Q: What does HSE give for Cd5(BO3)3I (Cm)?
A: The theoretical least direct gap is 3.01 eV.

Q: What does HSE06+D3 give for KC2N3 (Cmcm)?
A: The theoretical least direct gap is 4.50 eV, the density is 2.26 g/cm³ and the energy above competing phases is 43 meV/atom.

Task: estimate the HSE result for BiCuBr (R-3m).
Answer: theoretical least direct gap 0.68 eV

Q: What does HSE give for Mg2 O7 V2 (C2/m, No. 12)?
A: The theoretical least direct gap is 4.19 eV.

Q: What does r2SCANh give for Al1 Li1 S4 Si1 (I$\bar{4}$, No. 82)?
A: The theoretical least direct gap is 4.69 eV and the density is 2.13 g/cm³.

Q: What does HSE give for Ge1 Mg6 N2 Se1 (P4/mmm, No. 123)?
A: The theoretical least direct gap is 0.55 eV, the density is 3.57 g/cm³ and the energy above competing phases is 25 meV/atom.

Q: What does HSE06+D3 give for Cu1 Ge2 P3 (Cc, No. 9)?
A: The theoretical least direct gap is 1.18 eV and the density is 4.51 g/cm³.
In the lab, Cu1 Ge2 P3 (E1, F-43m) shows an optical gap of 0.9 eV (powder, 300 K, diffuse reflection). In the lab, Cu1 Ge2 P3 (phase not stated) shows a density of 4.318 g/cm³.

Task: estimate the HSE result for B2 Ca1 O6 Zr1 (R$\bar{3}$, No. 148).
Answer: theoretical least direct gap 6.32 eV

Task: estimate the HSE result for CsGeClF2 (P21/m).
Answer: theoretical least direct gap 4.48 eV

Q: What does HSE give for F2 O1 Sn2 (C2/m, No. 12)?
A: The theoretical least direct gap is 3.28 eV.

Q: What does HSE give for post-perovskite CaPtO$_3$?
A: The theoretical least direct gap is 3.26 eV, the density is 8.29 g/cm³ and the energy above competing phases is 12 meV/atom.

Q: What does HSE give for Br1 P1 Sr2 (R$\bar{3}$m, No. 166)?
A: The theoretical least direct gap is 2.36 eV.

Q: What does HSE give for AuSbS (Pca21)?
A: The theoretical least direct gap is 0.91 eV.

Task: estimate the HSE result for Ba3Pb6As4S15 (R3m).
Answer: theoretical least direct gap 2.53 eV and theoretical band gap with spin-orbit coupling 2.12 eV

Q: What does HSE give for Cu2 Na2 S4 Zr1 (C2/m, No. 12)?
A: The theoretical least direct gap is 0.68 eV.

Task: estimate the HSE result for Li2 O5 Zn4 (I$\bar{4}$, No. 82).
Answer: theoretical least direct gap 3.24 eV, density 4.91 g/cm³ and energy above competing phases 33 meV/atom